First-principles data

1. ordered Hf0.5Ti0.5O2(110) surface in C2/m, 7.2 Å film: PBEsol ionisation energy 7.46 eV